Simulation summary

At the rev-vdW-DF2 level, Ir in place of one Si atom 1.9 Å below the Si-terminated NbSi2(10-12) surface shows an Ir height above the topmost atoms of the clean surface of -1.82 angstrom, an off-centre displacement of the iridium atom of 0.11 angstrom, a nearest Ir–Si separation of 2.50 angstrom, a nearest Ir–Nb separation of 2.62 angstrom, a net charge on iridium (Bader partitioning) of -1.27 e and a largest host-lattice atomic displacement u_max of 0.17 angstrom.